DFT results

Crystal; Symmetry; System; Theory; Energy of formation [eV per atom]
rhombohedral RbRuF6 (rubidium hexafluororuthenate(V)); No. 166; -; PBEsol; -2.1
orthorhombic KLaHf2O6; No. 38; Amm2 symmetry before relaxation; r2SCAN; -3.6